Calculated properties

With LDA, we obtain for a free-standing 2D crystal of InLiBr2I2 [P2/m, monoclinic] (2-layer slab) an ionization potential of 6.6 eV.
Calculations on Ta replacing W in WTiCN [P3m1, trigonal] (25% Ta substitution) with PBEsol yield a density of states within about 0.4 eV of the Fermi level of 0.455 states/eV per atom, a spin polarisation near the Fermi level of 11.65 %, a net spin moment of the cell of 2.378 μB and a largest spin moment on one atom of 0.374 μB.
Calculations on a free-standing 2D crystal of Pt4SeS7 [P3m1, trigonal] (3-layer slab) with r²SCAN (remark: doubtful) yield an electron affinity of 5.1 eV.
Calculations on a neutral S monovacancy (site 2 of 2) in orthorhombic GaLiS2 (supercell size: 32 atoms) with r²SCAN yield a mean outward shift of the defect site's first shell of neighbours of 0.105 Å and a largest shift of a host atom of 0.964 Å.
With PBE, we obtain for the (0001) surface of ilmenite-type MgSnO3 [R-3] (19.0 Å film) a surface energy of 0.8 J/m².
Calculations on a TaGeSi(0001) slab [P3_212, trigonal] (6.6 Å thick film) with PET-OMat-S (machine-learned potential) yield a surface energy of 1.7 J/m².
Calculations on a NbTi3N4(1 0 0) slab [I4/mmm, tetragonal] (4.3 Å thick film) with PBE yield a mean distance to the nearest neighbour of 2.084 Å, a distance between the film's outermost nuclei of 2.426 Å and a shortest distance between two atoms of 2.069 Å.
With PBEsol, we obtain for a (110) thin film of GaSb (film thickness ~13 Å) an ionization potential of 4.5 eV.
With PBE, we obtain for ZnO [F-43m, cubic] a lattice constant a of 4.629 Å, a density of 5.450 g/cm³, a mean distance to the nearest neighbour of 2.004 Å and a mean distance from O to its 4 nearest neighbours of 2.004 Å. When it is measured, a = 4.47 Å (zinc-blende). When ZnO (zincite, P63mc) is measured, the density is 5.68 g/cm³ (specific gravity).
Calculations on rock-salt ScAs [Fm-3m, cubic] with r²SCAN yield a highest zone-centre vibration of the computed cell of 242.8 cm⁻¹.
Calculations on a KH2N(1 0 0) slab [P4_2/ncm, tetragonal] (5.0 Å thick film) with PBEsol yield an electron affinity of 1.4 eV.
Calculations on a neutral Nb vacancy in Ti2NbN3 [P-1] (24-atom cell, from the pure elements) with MACE-MPA-0 (machine-learned potential) yield a defect formation energy of 1.7 eV.
Calculations on SnTiBiNaO6 [R3, rhombohedral] with PBEsol yield a transverse speed of sound in a polycrystal of 3.186 km/s and an elastic Debye temperature of 459.4 K.
With PBE, we obtain for a GeSiCSn(11-20) slab [P3m1, trigonal] (7.5 Å thick film) an ionization potential of 4.5 eV.
Calculations on a sheet of Sb2Se2Te [R3m] (1 layer) with LDA yield a theoretical smallest direct gap of 0.976 eV.
With PBEsol, we obtain for C replacing N in wurtzite GaN (-0.75% biaxial strain in the (0001) plane, 1/18 doping) a lattice constant a of 3.159 Å, a lattice constant c of 5.234 Å, a mean distance from the doped site to its 4 nearest neighbours of 1.944 Å and a change in volume per atom of 0.535 %.